First-principles data

According to rev-vdW-DF2//r2SCAN+rVV10, the reaction O-H* + Ru(PhEt)(Et-chd) → O-Ru(PhEt)(Et-chd·H)* (Ru(PhEt)(Et-chd) = (1-ethyl-1,4-cyclohexadiene)(ethylbenzene)ruthenium) at a full inhibitor layer of (dimethylamino)trimethylsilane (bound by SiMe3(NMe2) + H* → SiC3H9* + C2H7N; 2.8 per nm²), less one molecule per cell, on OH-terminated amorphous SiO₂ (4.1 OH nm⁻²) (1.45 nm² cell) (remark: not checked against measurements; an unconfirmed saddle; one patch of a glass that a learned potential made; the slab has a lower form) has an apparent barrier (transition state vs. separated reactants) of 0.28 eV, a barrier height measured from the adsorbed state of 1.05 eV and a shift of the transition-state energy by the inhibitor, inhibited less uninhibited surface, each at its best site of 0.92 eV.
At the r2SCAN+rVV10 level, a Si atom (bonded to 3 H and Cl, and to O of the surface) of intact adsorbed SiH3Cl on amorphous Al₂O₃ with a surface OH density of 7.2 nm⁻² (coverage 0.90 per nm²) (remark: one small patch, and a learned potential made the glass; the surface is metastable, as it has a lower form; a bond of the surface opens) shows a distance from Si to its nearest bonded H neighbour of 1.47 Å, a longest Si–H bond of 1.48 Å, a Si-Cl bond distance of 2.33 Å, a Si–O bond length to the surface of 1.92 Å and a height h above the top non-H atom of the adsorbate-free slab of 0.1 Å.
At the optB88-vdW//rev-vdW-DF2 level, RuO2 adsorbed on Ru(10-11) (remark: the same calculation in rev-vdW-DF2 missed its lab check on binding energies) shows a ΔG_ads (harmonic approximation, 200 °C, 10 Pa) of -4.71 eV, a ΔG_ads (harmonic approximation, 300 °C, 10 Pa) of -4.43 eV and a ΔG_ads (harmonic approximation, 400 °C, 10 Pa) of -4.15 eV.
According to rev-vdW-DF2//r2SCAN+rVV10, the reaction AcOH → C2H4O2* (in which the surface's Si-Si bond parts; AcOH = acetic acid) on Si(100)-(2×1):H with one H per dimer atom (1.18 nm² cell) (remark: r2SCAN+rVV10 missed its lab check on barriers) has a barrier height measured from the adsorbed state of 1.50 eV and an apparent barrier (transition state vs. separated reactants) of 1.18 eV.
At the rev-vdW-DF2 level, the splitting of surface-bound CH₃OH into surface-bound CH₂OH and H on the molybdenum (110) surface already carrying 2.3 cyclopentadienyl ligands per square nanometer (1.75 nm² cell) (remark: not checked against measurements) shows a surface reaction energy ΔE, each adsorbate in its own cell of -0.50 eV.
At the RPBE level, diffusion of the Al self-interstitial along the Σ5 (310)[001] symmetric tilt grain boundary in CsCl-type IrAl (remark: not checked against measurements) shows a migration barrier Em, [001] direction of 1.15 eV.
According to DFT (PBEsol), the perovskite polymorph of SrSnO₃ ((001) film at +1% biaxial strain, space group Pnma, pseudocubic axes a ≤ b) (remark: the same calculation in r2SCAN+rVV10 missed its lab check; r2SCAN+rVV10 missed a lab check of how strain shifts anatase's soft mode) has a soft-mode frequency along the a axis of 147 cm-1, a frequency of the soft mode polarized along b of 147 cm-1, a soft phonon frequency for polarization along c of 136 cm-1, a fractional soft-mode contribution to ε_ion along a of 0.14, a soft-mode dielectric strength normalised to the sum over all polar phonons (E ∥ b) of 0.14 and a soft-mode fraction of the ionic dielectric tensor component ε_ion,cc of 0.34.
At the optB88-vdW//rev-vdW-DF2 level, the reaction 13/3 Al(CH3)3(g) + TiI4(g) + 13/2 H2(g) → Al3Ti(s) + 4/3 AlI3(g) + 13 CH4(g) (remark: this method missed its lab check, putting depositions too far uphill) shows a reaction energy (electronic) of -8.70 eV, a reaction free energy ΔG(T = 200 °C, pi = 1 bar for each gas) of -7.83 eV, a reaction free energy ΔG(T = 300 °C, pi = 1 bar for each gas) of -7.88 eV and a reaction free energy ΔG(T = 400 °C, pi = 1 bar for each gas) of -7.87 eV.
At the DFT (PBEsol) level, diffusion of the Sn_Al-V_Al complex in fcc aluminum (path: the lowest for long-range travel) (remark: this method missed its lab check) shows a pressure derivative of the migration barrier, dE_m/dP of 3.8 Å3, a lowest slope of migration energy vs. tensile biaxial strain in the (111) plane among hop orientations of -29 meV/%, a rate of change of the diffusion barrier with equibiaxial tensile strain in the (111) plane, highest value over orientations of -15 meV/%, a minimum strain derivative of the migration barrier over orientations, uniaxial stress along [100] (tensile strain positive) of -46 meV/% and a highest change in migration barrier per unit tensile strain over all orientations, uniaxial stress along [100] of 22 meV/%.
According to r2SCAN on r2SCAN+rVV10 geometries, a C atom (in CH3Al; bonded to 3 H and Al) of reacted AlMe3 (split into CH3Al (on Co) and 2 × CH3 (on Co)) on clean Co(0001) surface (coverage 1.19 per nm²) (remark: other products may be lower) has a net Bader charge of the carbon atom in the ground state of -0.75 e.
At the r2SCAN meta-GGA level, an O atom (bonded to 1 In, 1 Ga and 1 Zn; 3.90 Å from the defect) at an O vacancy holding one H (charge +1; as H on metal; the missing O was bonded to 3 In; nearest metals In at 2.0 Å, In at 2.1 Å, In at 2.3 Å, Zn at 3.1 Å and In at 3.1 Å) in InGaZnO₄ with an amorphous structure (remark: not checked against measurements; a learned potential made the glass; without the cell's charged background, about 0.2 eV higher per unit of positive charge; with the core hole its sign may differ) shows an initial-state O 1s binding energy relative to the average for oxygen in the defect-free film of -0.25 eV and a defect-induced initial-state shift in the O 1s binding energy of the same atom of -0.06 eV.
According to r2SCAN meta-GGA, O migration by the interstitial mechanism in RuAl (space group Pm-3m) (at the highest saddle for diffusion in three dimensions, O next to 3 Al and 2 Ru) has a net Bader charge of oxygen of -1.49 e and an O Bader volume of 9.6 Å3.
According to r2SCAN meta-GGA, an O atom (of a hydroxyl; neighbours In at 2.12 Å (which has 5 O), In at 2.28 Å (6 O), In at 2.30 Å (6 O); H at 0.987 Å; 0.99 Å from the defect) at interstitial H (charge +1; as a hydroxyl; nearest metals In at 2.4 Å, Ga at 2.7 Å, In at 2.7 Å, In at 2.8 Å and In at 2.9 Å) in indium gallium oxide (amorphous, 3 In per 1 Ga) (remark: not checked against measurements; a learned potential made the glass; without the cell's charged background, about 0.2 eV higher per unit of positive charge; with the core hole its sign may differ) has an initial-state O 1s binding energy relative to the average for oxygen in the defect-free film of 1.01 eV and a defect-induced initial-state shift in the O 1s binding energy of the same atom of 1.70 eV.
According to rev-vdW-DF2, an ordered monolayer of the amine C6H7N (R-NH2 → RNH2*, R = phenyl) on pristine (001) facet of monoclinic-phase WO₃ (1.84 molecules per nm², 1 per cell) (remark: this kind of calculation missed its lab check; such tilts were far too large) has a chain tilt angle from the surface normal of 47 °.
At the r2SCAN-D4//ωB97X-D3(BJ) level, gaseous MoMeF4⁻ (triplet, anion of: tetrafluoro(methyl)molybdenum) (remark: the singlet is spin-contaminated, so the true gap is probably about twice this) shows an electronic energy of the singlet state with respect to the triplet state of 0.44 eV.
According to HSE06 on r2SCAN geometries, an O atom (bonded to 4 In at 2.12 to 2.40 Å) in In₂O₃ with an amorphous structure (defect-free, quenched sample 1) (remark: such values missed their lab check; a learned potential made the glass; the sign means little, as η is near 1) has a ¹⁷O quadrupolar coupling constant C_Q of -2.00 MHz.
At the r2SCAN+rVV10//rev-vdW-DF2 level, an adlayer of atomic Cl on Si-terminated TaSi2(10-12) (1.53 nm² cell) (remark: not checked against measurements) shows an average formation energy per adsorbate at a coverage of 0.7 nm⁻², relative to gas-phase Cl₂ of -2.42 eV, an average formation energy per adsorbate at a coverage of 2.6 nm⁻², relative to gas-phase Cl₂ of -2.42 eV, an average formation energy per adsorbate at a coverage of 3.9 nm⁻², relative to gas-phase Cl₂ of -2.39 eV, an average formation energy per adsorbate at a coverage of 5.2 nm⁻², relative to gas-phase Cl₂ of -2.37 eV and an average formation energy per adsorbate at a coverage of 6.5 nm⁻², relative to gas-phase Cl₂ of -2.30 eV.
At the RPBE ΔSCF on r2SCAN+rVV10 geometries level, a surface Cu atom (bonded to 9 Cu, and to Zn of the adsorbate; level with the adsorbate-free surface's top heavy atom; one of 3 alike) beside intact adsorbed ZnCl2 on clean Cu(111) surface (coverage 1.14 per nm²) (remark: its lab check passed, but had no case like this; at best metastable, as a reacted form is lower) shows a binding energy of the Cu 2p3/2 photoemission line (zero at the Fermi level, calibrated using one measured line) of 932.72 eV and a ΔEB(Cu 2p3/2) relative to the substrate line of -0.09 eV.
According to DD-r2SCAN, a Ge_Si-V_N pair in β-silicon nitride (on the N site with 3 Si neighbours at a mean 1.73 Å, net spin 0 μB at charge +3 and 1 μB at charge +2) (remark: one charge is never the lowest (negative U); one vibration describes it poorly; such barriers missed their lab check, and real ones can be far lower) has a nonradiative electron capture barrier in the Marcus approximation, charge state +3 before capture of 1.96 eV, a classical h⁺ capture barrier (CCD curve crossing, q_initial = +2) of 0.08 eV and a Marcus barrier height for hole trapping at the defect with charge +2 of 0.11 eV.
According to HSE06 on r2SCAN geometries, Ge (Fd-3m) doped with 0.781 at.% substitutional Si (3.4×10²⁰ cm⁻³) (periodic array of neutral dopants, at the undoped r2SCAN lattice, no spin-orbit coupling, conduction band edge taken at L) (remark: this method missed its lab check; the band edge that is followed isn't the host's outermost in this method) has a calculated doping-induced band gap change between the host-like band edges of 0.006 eV.
At the LDA on r2SCAN+rVV10 geometries level, Hf in place of Zr at the 180° domain wall on (100) in polar orthorhombic (Pca21) ZrO2 (with the tetragonal pattern kept and the polar layers in register, charge 0, defect at (0, 0, 0) of the non-polar parent's cell, one defect per 51 Å² of wall, wall moving with oxygen staying in its cation tetrahedron) (remark: not checked against measurements; depends on the cell's width) shows a pristine-wall migration barrier for the same area of wall of 0.186 eV.
At the ωB97X-D3(BJ) level, the gas-phase reaction MoOF4 + SiH3OH → MoO(OSiH3)F3 + HF (second reactant: a molecular model of a lone silanol, in its smallest model; surface modeled: silica) shows a r(Mo–F) of the reacting bond in the first reactant of 1.84 Å, a first-reactant Mayer bond order for the Mo–F bond that undergoes reaction of 0.90, a q_Hirshfeld(Mo) in the first reactant of 1.13 e, a H–O bond length (reacting bond, second reactant) of 0.96 Å and a Mayer bond order of the second reactant's reacting hydrogen–oxygen bond of 0.94.
According to optB88-vdW//rev-vdW-DF2, the SiI₄ adsorbate on the Si termination of TiSi(210) (axis convention b < c < a) (remark: the same calculation in rev-vdW-DF2 missed its lab check on binding energies; an adsorbate has partly split; some starts fell apart, so it may be short-lived) has a ΔG_ads (harmonic approximation, 200 °C, 10 Pa) of -1.71 eV, a ΔG_ads (harmonic approximation, 300 °C, 10 Pa) of -1.46 eV and a ΔG_ads (harmonic approximation, 400 °C, 10 Pa) of -1.21 eV.
At the r2SCAN meta-GGA level, an In atom (bonded to 6 O; 3.24 Å from the defect) at interstitial H (charge +1; as a hydroxyl; nearest metals Ga at 2.4 Å, Ga at 2.5 Å, Ga at 2.5 Å, Ga at 2.7 Å and In at 3.2 Å) in amorphous In-Ga-Zn oxide (In:Ga:Zn = 1:3:2) (remark: such values missed their lab check, which had only other elements; a learned potential made the glass) shows a ¹¹⁵In quadrupolar coupling constant C_Q of -297 MHz and an asymmetry parameter η of the electric field gradient tensor of 0.60.
At the r2SCAN+rVV10 level, N₂ adsorbate on a clean TiN(100) substrate (coverage 0.86 per nm², intact) (remark: the program warned about an electronic state) shows a total Bader charge summed over the adsorbate atoms, net of nuclear charge of -0.22 e and an adsorbate-induced work function change of 0.21 eV.
At the r2SCAN with semicore states level, an O atom (bonded to 2 In and 1 Ga at 1.83 to 2.20 Å) in amorphous In-Ga-Zn oxide (In:Ga:Zn = 3:2:1) (defect-free, quenched sample 2) (remark: such values missed their lab check; a learned potential made the glass) shows a ¹⁷O quadrupolar coupling constant C_Q of 4.98 MHz.
At the RPBE//rev-vdW-DF2 level, β-Nb2N (space group P-31m) (remark: not checked against measurements) shows a Gibbs formation energy at 200 °C under 1 bar N₂, from solid Nb, harmonic phonons of -0.639 eV per atom, a Gibbs formation energy at 300 °C under 1 bar N₂, from solid Nb, harmonic phonons of -0.603 eV per atom and a Gibbs formation energy at 400 °C under 1 bar N₂, from solid Nb, harmonic phonons of -0.567 eV per atom.
According to HSE06 (relaxed in HSE06), a-In-Ga-O (In:Ga = 1:1) containing an O_i defect (at a site where it rests at charge 0 as a peroxide ion, with O bonded to Ga at 1.97 Å, In at 2.23 Å, In at 2.53 Å, and O bonded to Ga at 1.85 Å, In at 2.34 Å) (remark: a learned potential made the glass; not checked against measurements, and a related check on crystals missed; the RPA puts such levels lower in energy; one site in one model) has a (0/2−) defect level below the bottom of the conduction band of 1.16 eV.
At the r2SCAN+rVV10 level, a shorted MIM capacitor with a wurtzite Al₀.₆₇Sc₀.₃₃N(0001) dielectric and Al(111) electrodes (8 cation planes thick, ordered alloy with zigzag chains of the rarer cation, fcc Al strained to fit the film, abrupt single-domain model, with 2/3 N added for each outermost cation at its top interface, polarized toward the top interface) (remark: not checked against measurements; an electrode reconstructed) shows an out-of-plane polarization Pz of the film's central structure, evaluated at zero field with the nonpolar layered hexagonal phase as the reference of 107.2 μC/cm2, a D-field in the middle of the film of 107.3 μC/cm2 and a through-thickness strain in the middle of the film relative to bulk strained to the same in-plane lattice of 0.1 %.
At the DD-RSH-CAM level, the Si_P defect in In₄AsP₃ (space group P-43m, #215) (an ordered alloy) (remark: not converged with the cell's size; this method missed its lab check) shows a (0/1−) defect level above the top of the valence band of 0.14 eV and a (0/1−) defect level below the bottom of the conduction band of 1.04 eV.
According to PBE0-D3(BJ)//ωB97X-D3(BJ), the gas-phase dissociative electron attachment e⁻ + ZrCp(OH)2 → ZrCp(OH) + OH⁻ (remark: not checked against measurements) has a thermodynamic threshold (T = 0 K) of 3.70 eV.
At the HSE06 on r2SCAN geometries level, a single In atom inserted into an amorphous SiCN:H network with 39 at.% H (charge 0, mean over cells' lowest sites) (remark: not checked against measurements; the glass is a bond-switching model) shows a solution energy referenced to the isolated In atom of -0.43 eV.